Simulation summary

HSE06 + SOC gives CB electrons in rhombohedral YBr₃ (space group No. 148) a Seebeck coefficient at 900 K (doping 1e+18 per cm³) of -805 μV/K, a Seebeck coefficient at 900 K (doping 1e+19 per cm³) of -606 μV/K, a Seebeck coefficient at 900 K (doping 1e+20 per cm³) of -408 μV/K and a Seebeck coefficient at 900 K (doping 1e+21 per cm³) of -209 μV/K.

HSE06 + SOC predicts that CB electrons in orthorhombic AgYSrSe₃ (space group No. 63) has a Seebeck coefficient at 900 K (doping 1e+18 per cm³) of -611 μV/K, a Seebeck coefficient at 900 K (doping 1e+19 per cm³) of -414 μV/K, a Seebeck coefficient at 900 K (doping 1e+20 per cm³) of -224 μV/K and a Seebeck coefficient at 900 K (doping 1e+21 per cm³) of -79 μV/K.

HSE06 + SOC predicts that holes in orthorhombic Ga₂GeO₄ (space group No. 40) has a Seebeck coefficient at 900 K (doping 1e+18 per cm³) of 810 μV/K, a Seebeck coefficient at 900 K (doping 1e+19 per cm³) of 611 μV/K, a Seebeck coefficient at 900 K (doping 1e+20 per cm³) of 413 μV/K and a Seebeck coefficient at 900 K (doping 1e+21 per cm³) of 216 μV/K.

HSE06 + SOC predicts that holes in monoclinic RhAsP (space group No. 14) has a Seebeck coefficient at 900 K (doping 1e+18 per cm³) of 400 μV/K, a Seebeck coefficient at 900 K (doping 1e+19 per cm³) of 429 μV/K, a Seebeck coefficient at 900 K (doping 1e+20 per cm³) of 249 μV/K and a Seebeck coefficient at 900 K (doping 1e+21 per cm³) of 108 μV/K.

HSE06 + SOC gives holes in rhombohedral V₂Ba₃Se₈ (space group No. 166) a Seebeck coefficient at 900 K (doping 1e+18 per cm³) of 618 μV/K, a Seebeck coefficient at 900 K (doping 1e+19 per cm³) of 421 μV/K, a Seebeck coefficient at 900 K (doping 1e+20 per cm³) of 233 μV/K and a Seebeck coefficient at 900 K (doping 1e+21 per cm³) of 111 μV/K.

HSE06 + SOC gives holes in Cs2NaTlF6 (space group Fm-3m) (remark: The holes are so heavy that they may hop rather than move in bands, which the calculation assumes) a Seebeck coefficient at 900 K (doping 1e+18 per cm³) of 904 μV/K, a Seebeck coefficient at 900 K (doping 1e+19 per cm³) of 706 μV/K, a Seebeck coefficient at 900 K (doping 1e+20 per cm³) of 508 μV/K and a Seebeck coefficient at 900 K (doping 1e+21 per cm³) of 308 μV/K.

r2SCAN + SOC predicts that CB electrons in orthorhombic AgYBaS₃ (space group No. 63) has a Seebeck coefficient at 900 K (doping 1e+18 per cm³) of -610 μV/K, a Seebeck coefficient at 900 K (doping 1e+19 per cm³) of -413 μV/K, a Seebeck coefficient at 900 K (doping 1e+20 per cm³) of -222 μV/K and a Seebeck coefficient at 900 K (doping 1e+21 per cm³) of -75 μV/K.

HSE06 + SOC gives holes in monoclinic Cu₂Sr₂S₃ (space group No. 12) a Seebeck coefficient at 900 K (doping 1e+18 per cm³) of 734 μV/K, a Seebeck coefficient at 900 K (doping 1e+19 per cm³) of 537 μV/K, a Seebeck coefficient at 900 K (doping 1e+20 per cm³) of 342 μV/K and a Seebeck coefficient at 900 K (doping 1e+21 per cm³) of 163 μV/K.

HSE06 + SOC predicts that CB electrons in triclinic In₂O₅P (space group No. 2) has a Seebeck coefficient at 900 K (doping 1e+18 per cm³) of -632 μV/K, a Seebeck coefficient at 900 K (doping 1e+19 per cm³) of -434 μV/K, a Seebeck coefficient at 900 K (doping 1e+20 per cm³) of -242 μV/K and a Seebeck coefficient at 900 K (doping 1e+21 per cm³) of -80 μV/K.

r2SCAN + SOC gives holes in trigonal Cr₂CaBaO₈ (space group No. 164) a Seebeck coefficient at 900 K (doping 1e+18 per cm³) of 782 μV/K, a Seebeck coefficient at 900 K (doping 1e+19 per cm³) of 583 μV/K, a Seebeck coefficient at 900 K (doping 1e+20 per cm³) of 385 μV/K and a Seebeck coefficient at 900 K (doping 1e+21 per cm³) of 190 μV/K.

HSE06 + SOC predicts that holes in monoclinic Ge₃F₈ (space group No. 14) has a Seebeck coefficient at 900 K (doping 1e+18 per cm³) of 784 μV/K, a Seebeck coefficient at 900 K (doping 1e+19 per cm³) of 586 μV/K, a Seebeck coefficient at 900 K (doping 1e+20 per cm³) of 388 μV/K and a Seebeck coefficient at 900 K (doping 1e+21 per cm³) of 194 μV/K.

r2SCAN + SOC predicts that CB electrons in monoclinic SrRh₂Se₄O₁₂ (space group No. 10) has a Seebeck coefficient at 900 K (doping 1e+18 per cm³) of -802 μV/K, a Seebeck coefficient at 900 K (doping 1e+19 per cm³) of -604 μV/K, a Seebeck coefficient at 900 K (doping 1e+20 per cm³) of -405 μV/K and a Seebeck coefficient at 900 K (doping 1e+21 per cm³) of -207 μV/K.

HSE06 + SOC predicts that CB electrons in cubic InF₃ (space group No. 221) has a Seebeck coefficient at 900 K (doping 1e+18 per cm³) of -528 μV/K, a Seebeck coefficient at 900 K (doping 1e+19 per cm³) of -331 μV/K and a Seebeck coefficient at 900 K (doping 1e+20 per cm³) of -150 μV/K.

r2SCAN + SOC gives holes in monoclinic BeLi₂H₄ (space group No. 14) a Seebeck coefficient at 900 K (doping 1e+18 per cm³) of 792 μV/K, a Seebeck coefficient at 900 K (doping 1e+19 per cm³) of 593 μV/K, a Seebeck coefficient at 900 K (doping 1e+20 per cm³) of 395 μV/K and a Seebeck coefficient at 900 K (doping 1e+21 per cm³) of 200 μV/K.

HSE06 + SOC predicts that CB electrons in monoclinic SeS (space group No. 5) has a Seebeck coefficient at 900 K (doping 1e+18 per cm³) of -715 μV/K, a Seebeck coefficient at 900 K (doping 1e+19 per cm³) of -517 μV/K, a Seebeck coefficient at 900 K (doping 1e+20 per cm³) of -322 μV/K and a Seebeck coefficient at 900 K (doping 1e+21 per cm³) of -145 μV/K.

r2SCAN + SOC gives electrons in Ca2Ta2O7 (space group Fd-3m) a Seebeck coefficient at 900 K (doping 1e+18 per cm³) of -752 μV/K, a Seebeck coefficient at 900 K (doping 1e+19 per cm³) of -554 μV/K, a Seebeck coefficient at 900 K (doping 1e+20 per cm³) of -357 μV/K and a Seebeck coefficient at 900 K (doping 1e+21 per cm³) of -171 μV/K.